{"compound": "Al3B2P5", "space_group": "R3m", "system": "Pb substituting for Al (site 2 of 3), 1 in 9", "method": "LDA", "remark": "doubtful: it includes the strain energy of another functional's geometry", "substitution energy [eV]": 2.99}
{"compound": "cobalt aluminum silicide CoAlSi", "space_group": "F-43m", "system": "neutral antisite Al on the Si sublattice (Al(Si)), vs. pure elements, 24 atoms/cell", "method": "LDA", "remark": "doubtful: it includes the strain energy of another functional's geometry", "E_f [eV]": 0.36}
{"compound": "Mg2Ir2Al intermetallic", "space_group": "Immm", "system": "(100) surface plane, film 5.8 angstroms in thickness", "method": "optPBE-vdW", "specific surface energy [J/m^2]": 1.86}
{"compound": "Cr3Si-type PtTi3", "method": "MACE-MPA-0 (machine-learned potential)", "longitudinal sound speed in the polycrystalline material [km/s]": 5.625, "transverse sound velocity vt of the polycrystalline aggregate [km/s]": 2.807, "Debye characteristic temperature from elastic data [K]": 372.8}
{"compound": "CoPt5Cu4 intermetallic", "space_group": "P4/mmm", "system": "(101) surface plane, film 10.8 angstroms in thickness", "method": "HSE06", "calculated energy band gap [eV]": 0.00}
{"compound": "TiCo2Al2 intermetallic", "space_group": "R3m", "system": "(11-20) surface plane, film 5.5 angstroms in thickness", "method": "EAM (force field)", "remark": "doubtful: the cells may differ in a second way, such as a distortion that only some of them made, so their differences needn't come from the stated change", "specific surface energy [J/m^2]": 1.48}
{"compound": "La2AsTe", "space_group": "R-3m", "system": "neutral antisite Te on the As sublattice (Te(As)), vs. pure elements, 28 atoms/cell", "method": "MACE-MPA-0 (machine-learned potential)", "E_f [eV]": 0.17}
{"compound": "yttrium manganese aluminum silicide Y3MnAl3Si2", "space_group": "P-62m", "system": "(10-10) surface plane, film 5.9 angstroms in thickness", "method": "PBEsol+SOC", "remark": "not the ground state", "calculated energy band gap [eV]": 0.00}
{"compound": "indium tin telluride InSn2Te4", "space_group": "I-42d", "system": "(110) surface plane, film 11.1 angstroms in thickness", "method": "PET-OMat-S (machine-learned potential)", "specific surface energy [J/m^2]": 0.09}
{"compound": "ZnBe3S2Se2", "space_group": "Cmm2", "system": "As incorporated on the S sublattice (As(S)), substitution level 1/8", "method": "GGA-PBEsol", "remark": "doubtful: the moment doesn't fit the electron count, so bands are partly filled on this k-mesh", "calculated largest spacing between adjacent energy levels near the Fermi level [eV]": 1.705, "calculated HOMO-LUMO gap [eV]": 0.000}
{"compound": "Y3Ni2Zn", "space_group": "P4/mmm", "system": "(101) surface, 9.7 Å film", "method": "PET-OMat-S (machine-learned potential)", "specific surface energy [J/m^2]": 1.26}
{"compound": "(010)-oriented BaN3Cl surface", "space_group": "P21/m", "system": "film 8.9 angstroms in thickness", "method": "PBEsol+D3", "remark": "doubtful: it includes the strain energy of another functional's geometry", "specific surface energy [J/m^2]": 0.45}
{"compound": "Rh5CoAl4 intermetallic", "system": "(110) slab, ≈8 Å thick, Al → Cu substitution at the outermost Al sites", "method": "HSE06", "magnetic moment [μB/atom]": 0.36}
{"compound": "NbCr4Ga", "space_group": "F-43m", "system": "neutral Cr-on-Ga antisite, 24-atom cell", "method": "GGA-PBEsol", "N(E) within ~0.4 eV of EF [states/eV per atom]": 0.784, "spin polarisation near the Fermi level [%]": 6.20, "net spin magnetisation per cell [μ_B]": 1.018, "largest local spin magnetic moment μ_spin [μ_B]": 1.137}
{"compound": "RhFeNi2O6", "space_group": "R3", "system": "neutral Fe-on-Rh antisite, 40-atom cell", "method": "GGA-PBEsol", "remark": "doubtful", "calculated HOMO-LUMO gap [eV]": 0.000}
{"compound": "Sr3Zn6Al3Si2Ge", "space_group": "C2", "method": "SevenNet-l3i5 (machine-learned potential)", "bulk modulus B0 [GPa]": 55}
{"compound": "Ta2Nb5", "space_group": "I4/mmm", "system": "(110) surface, 11.6 Å film", "method": "N12", "workfunction [eV]": 4.33}
{"compound": "ZrNbW4", "space_group": "F-43m", "system": "Fe substituting for W, 1 in 16", "method": "OFR2", "N(E) within ~0.4 eV of EF [states/eV per atom]": 0.716}
{"compound": "calcium manganese chloride CaMnCl6", "space_group": "C2", "method": "rVV10", "conduction-band effective mass [m0]": 1.57}
{"compound": "SnGe5", "space_group": "P3m1", "method": "HSE06", "calculated HOMO-LUMO gap [eV]": 0.124}
{"compound": "LiYbPb", "space_group": "P-6m2", "system": "(11-20) surface, 7.3 Å film", "method": "HSE06", "N(E) within ~0.2 eV of EF [states/eV per atom]": 0.328}
{"compound": "magnesium lanthanum nickel silicide MgLaNi2Si2", "space_group": "P-3m1", "system": "(11-20) surface plane, film 8.2 angstroms in thickness", "method": "WC", "workfunction [eV]": 3.54}
{"compound": "Ni2KTeSe", "space_group": "Cmcm", "method": "GGA-PBEsol", "calculated energy band gap [eV]": 0.00}
{"compound": "cadmium zinc selenide Cd3Zn4Se7", "space_group": "R3", "system": "Cu incorporated on the Cd sublattice (Cu(Cd)), substitution level 1/6", "method": "LDA", "remark": "doubtful: the moment doesn't fit the electron count, so bands are partly filled on this k-mesh", "calculated largest spacing between adjacent energy levels near the Fermi level [eV]": 0.486, "calculated HOMO-LUMO gap [eV]": 0.000}
{"compound": "scandium indium sulfide Sc4InS2", "space_group": "Cmcm", "method": "HISS", "N(E) within ~0.4 eV of EF [states/eV per atom]": 0.458}
{"compound": "tin silicide SnSi11", "space_group": "Pm", "method": "GGA-PBEsol", "lattice constant a [Å]": 6.762, "b [Å]": 3.907, "unit-cell parameter c [Å]": 9.566}
{"compound": "SiO2", "space_group": "I-42d", "system": "Ga incorporated on the Si sublattice (Ga(Si)), substitution level 1/16", "method": "rev-vdW-DF2", "net spin magnetisation per cell [μ_B]": 1, "largest local spin magnetic moment μ_spin [μ_B]": 0.119}
{"compound": "Na8Mo2N4SO3", "space_group": "P1", "method": "r²SCAN", "formation energy per atom [eV per atom]": -1.18}
{"compound": "CoSn2", "space_group": "I4/mcm", "method": "GAM", "calculated energy band gap [eV]": 0.00}
{"compound": "Co2Ag intermetallic", "space_group": "P-3m1", "method": "r²SCAN", "lattice constant a [Å]": 2.644, "unit-cell parameter c [Å]": 12.93, "volumetric mass density [g/cm³]": 9.581, "mean distance to the closest neighbouring atom [Å]": 2.479, "closest atom–atom distance [Å]": 2.397}
{"compound": "Hf2AgCu", "space_group": "P4mm", "method": "HSE06", "N(E) within ~0.4 eV of EF [states/eV per atom]": 0.416}
{"compound": "Mg2ZrFeRh4 intermetallic", "space_group": "P4/mmm", "method": "GGA-PBEsol", "calculated energy band gap [eV]": 0.00}